Calculated properties

Q: What does PBEsol give for hydrogen at a Σ13 (510)[001] symmetrical tilt grain boundary in body-centered cubic molybdenum (1.32 solute atoms per nm²) (remark: the same calculation in r2SCAN missed its lab check)?
A: The segregation energy at the most stable site, relative to the most stable site in bulk Mo (negative = bound) is -1.05 eV.